Computed values

antipolar orthorhombic ZrO2 (space group Pbca) in which scandium substitutes for 6.25% of the cations and hydrogen for 3.12% of the anions, stress-free, one quasi-random Zr30Sc2O62H2 cell / r²SCAN+rVV10 (remark: not checked against measurements) / shortest cell edge in the pseudocubic setting 5.028 angstrom / intermediate pseudocubic lattice constant 5.086 angstrom / largest of the three pseudocubic cell lengths 5.250 angstrom
α-cristobalite SiO2(101) with 4.9 NH2 per nm², reaction N-H* + GaMe3 → N-GaMe2* + CH4 (first ligand exchange), 1.63 nm² cell / HSE06-D3(BJ)//r²SCAN+rVV10 with a ωB97M-V cluster correction (remark: not checked against measurements; the surface is metastable, as it has a lower form) / adsorption energy E_ads of the reactant (negative = exothermic) -1.15 eV / E_rxn (non-interacting reactants to non-interacting products) -1.13 eV / reaction energy from isolated reactants to adsorbed products (before desorption) -1.35 eV / desorption energy of the gaseous byproduct 0.22 eV
NbN (Fm-3m), under a constant hydrostatic pressure of 8 GPa, in shear on (110) along [1-10], other stresses relaxed, stress and strain counted from the hydrostatic state / r²SCAN (remark: in r2SCAN the structure is unstable, or nearly so, even before it's strained) / length of the most stretched Nb–N bond at 0% shear strain 2.188 angstrom / length of the most stretched Nb–N bond at 1.4% shear strain 2.204 angstrom / length of the most stretched Nb–N bond at 3.5% shear strain 2.230 angstrom / length of the most stretched Nb–N bond at 7% shear strain 2.276 angstrom / length of the most stretched Nb–N bond at 10.5% shear strain 2.328 angstrom / length of the most stretched Nb–N bond at 14% shear strain 2.386 angstrom
reconstructed clean monoclinic HfO2(001) after O → 2 Br replacement at a density of 0.9 per nm², recoil ejection of Hf from the surface, kick along the outward normal to the Hf atom, which has 5 Hf-O and 1 Hf-Br bonds to the surface and lies 1.92 Å below the highest atom, 1.06 nm² cell at 0 K, one trajectory after a recoil of 14.96 eV / r²SCAN molecular dynamics (remark: may be off, as the trajectory didn't conserve energy well) / angle of departure from the surface normal as the recoiling HfO2 comes clear 35 degrees / surface-parallel component of the HfO2 translational energy at escape 0.36 eV / kinetic energy of HfO2 in its center-of-mass frame as it clears the surface 1.14 eV / slab kinetic energy as HfO2 clears the surface 1.95 eV / max. displacement in the slab as the HfO2 group gets clear 2.04 angstrom
amorphous indium-gallium oxide (2:1 In:Ga), O atom (bonded to 3 In and 1 Ga at 1.84 to 2.51 Å), defect-free, quenched sample 8 / LAK on r²SCAN geometries (remark: such values missed their lab check; a learned potential made the glass) / ¹⁷O NMR quadrupolar coupling parameter C_Q -3.01 MHz
TiN(111), with a full layer of NH in the places of the next N, C atom (bonded to 3 H and Al; one of 3 alike) of intact adsorbed AlMe3, coverage 1.08 per nm² / RPBE ΔSCF on r²SCAN+rVV10 geometries (remark: not checked against measurements; an idealized termination; the hole is probably overscreened in this small cell) / C 1s CLS (reference: C bonded to 3 H and Al in TMAl gas, WF of the adsorbate-free surface added) -3.31 eV
bare (111)-oriented platinum surface, ordered monolayer of the alkyne C8H6 (R-C≡CH → RCC* + ½ H2, R = phenyl) / BEEF-vdW on rev-vdW-DF2 geometries (remark: not checked against measurements; a small difference, which magnifies errors) / differential reaction energy per molecule from 3.75 to 4.28 molecules/nm² (negative = favorable) 0.5 eV
zinc-blende GaAs, copper-for-gallium substitution complexed with a lithium interstitial, charge -1, C3v symmetry, local vibrational mode: the 2nd highest of 2, 2-fold degenerate / HSE06 at r²SCAN's lattice / vibrational wavenumber in the harmonic approximation using a cell with 64 sites and a single k point 354 cm^-1